Simulation summary

Fd-3m germanium host with titanium impurities at 3.12% occupancy of the Ge site (1.4×10²¹ cm⁻³), neutral dopants on a regular lattice, r2SCAN cell of the dopant-free crystal, SOC off, L valley used for the CBM | HSE06 on r²SCAN geometries (remark: not checked against measurements) | energy of the Γ valley above the CBM (undoped): -0.047 eV | doping shift ΔE_Γ − ΔE_c of the CB valley at Γ relative to the band edge: 0.095 eV | Δ-valley energy at 0.81 Γ–X relative to the CBM (undoped): 0.323 eV
4H polytype SiC(11-20), adsorbed F coverage 1.9 nm⁻² on the initially clean surface, cell area 1.07 nm² | HSE06//r²SCAN+rVV10 (remark: r2SCAN+rVV10 missed its lab check on level shifts) | vacuum level offset between the modified and unmodified surfaces (modified minus unmodified), referenced to the bulk-like region of the slab: 0.28 eV
zinc blende GaP (F-43m), Si_Ga–V_Ga pair, charge 0, spin 1, about Cs symmetry, nucleus: P with 1 Si at 2.23 Å and 2 Ga at 2.38 Å, 3.69 Å from the atom with the most spin | r²SCAN on HSE06 geometries | ∫(ρ↑ − ρ↓) dV over the atom's Voronoi cell: 0.070 electrons
bromellite (BeO), B_O center, q = -3 | HSE06 (partly with r²SCAN force constants) + T-matrix (remark: not checked against measurements; the defect's scattering is probably a little low; a charged defect's resonance can depend on the cell's size) | lowest-lying phonon scattering resonance frequency, phase-shift derived, sharp or broad: 7.2 THz
amorphous InZnO_x (In/Zn = 2/1), O atom (bonded to 3 In; 2.93 Å from the defect) at an O vacancy (charge 0; the missing O was bonded to 3 In and 1 Zn; nearest metals In at 1.2 Å, In at 2.2 Å, In at 2.4 Å, Zn at 2.6 Å and In at 3.6 Å) | LAK on r²SCAN geometries (remark: such values missed their lab check; a learned potential made the glass; it may ionize in a larger cell; the sign means little, as η is near 1) | ¹⁷O NMR quadrupolar coupling parameter C_Q: 4.77 MHz
heavily Mg-doped Si3Ge (P-4m2) with 2.08% substitution on the Si sublattice (7.5×10²⁰ cm⁻³), ordered (non-random) alloy, ordered array of neutral dopants, site adjacent to 2 Si and 2 Ge atoms, undoped-host r2SCAN cell, site point group C2v | r2SCAN (remark: not checked against measurements; the moment in the relaxation may come from a coarse k-mesh) | net magnetic moment per dopant: 0.77 μB
zinc blende GaAs, Ti_i center, μ_tot(q = +2) = 2 μB, μ_tot(q = +1) = 3 μB | r2SCAN (remark: such values missed their lab check) | E_rel (q = +2, from the q = +1 geometry): 0.10 eV | Huang–Rhys S of the final charge state +2 after a vertical transition at the geometry of charge state +1: 6.0 | effective vibrational energy ħΩ of the charge +2 state along the +2/+1 configuration coordinate: 16 meV | E_rel (q = +1, from the q = +2 geometry): 0.11 eV | Huang–Rhys S of the final charge state +1 after a vertical transition at the geometry of charge state +2: 6.0 | effective vibrational energy ħΩ of the charge +1 state along the +2/+1 configuration coordinate: 17 meV
C_Si near the SiO2/4H-SiC polar-face interfaces (model 3), 1.7 Å into the amorphous SiO2 from interface 1, the Si face, (0001), of 4H-SiC against SiO2, at a site bonded to 4 O, Fermi level at the VBM of 4H-SiC, against graphite and Si | r2SCAN (remark: one site in one model; not checked against measurements) | defect formation energy in charge state 0: 6.30 eV | defect formation energy in charge state -1: 9.99 eV | defect formation energy in charge state -2: 11.75 eV
TiSi2 (Fddd), free-standing (111) nanofilm (thickness 0.87 nm), a < b < c setting, 14 atomic layers, Si-terminated on both faces with the cut 0.28 Å above the next Si layer, ordered H adlayer of 4.4 atoms/nm² on the top face, 300 K, current along [1-10] | RPBE on rescaled r²SCAN geometries (remark: not checked against measurements; for the clean film: partly reconstructed from the ideal cut) | G_bal/G_bal,clean along the same crystal direction: 0.740
amorphous SiO2 containing one OH for every six silicon atoms (simulated as Si36O75H6), reaction Si-O + H2S → Si-SH + H-O of one molecule with one Si-O bond, after reaction at a typical 1.61 Å bond between the Si under attack (4 O neighbors) and the leaving O (2 Si neighbors, bond angle 156°) | r²SCAN+rVV10 (remark: the glass is a bond-switching model) | Bader charge on Si at the site of attack: 3.12 e | Bader effective charge of the departing O atom: -1.45 e | q_Bader(S of the molecule): -0.68 e | QTAIM charge of the transferred H atom: 0.65 e
amorphous InGaZnO_x (In/Ga/Zn molar ratio 5/1/3), O atom (bonded to 2 In, 1 Ga and 1 Zn; 3.68 Å from the defect) at an O vacancy with one H 2.5 Å away (charge -1; as H on metal; the missing O was bonded to 3 In and 1 Zn; the metals nearest to the vacant site are In at 1.6 Å, In at 1.8 Å, Zn at 2.7 Å, In at 2.7 Å and In at 3.3 Å) | HSE06 on r²SCAN geometries (remark: such values missed their lab check; a learned potential made the glass; metals trap two of the electrons, and in HSE06 such forms are almost never as stable as charge +1) | ¹⁷O NMR quadrupolar coupling parameter C_Q: 1.71 MHz
alpha-cristobalite SiO2 (101) surface carrying 4.9 × 10¹⁴ single silanols/cm², band of the Si-O stretch of OH bonded to La and Si (one mode per cell) at the reacting site after the step La-O-H* + Hf(NMe2)4 → La-O-Hf(NMe2)3* + HNMe2 (earlier: LaCp3 binds at O-H and loses Cp as CpH, then H2O replaces the grafted group's Cp with OH, releasing CpH (twice)), simulation cell of 1.6 nm² | PBEsol (remark: another conformer than in r2SCAN+rVV10; other bonds also changed, which the equation doesn't show; the product may have lower forms) | avg. bond length (stretching bonds): 1.657 Å